a-SiCN:H (39 at.% H, Si$_{36}$N$_{22}$C$_{28}$H$_{54}$), reaction Si-C + NH3 → Si-NH2 + H-C of one molecule with one Si-C bond, unreacted molecule beside one 1.92 Å bond chosen for a low-energy saddle point, where the attacked Si has 2 N and 2 C neighbours and the leaving C has 1 H and 3 Si, its other bonds lying at 93°, 102° and 146° to this one by r2SCAN+rVV10 (remark: the glass is a bond-switching model) => separation between the Si under attack and the departing C 1.93 Å, separation between the Si under attack and the incoming molecule's N 4.18 Å, separation between the incoming molecule's N and the transferred H 1.02 Å, C(leaving)–H(transferred) distance 5.37 Å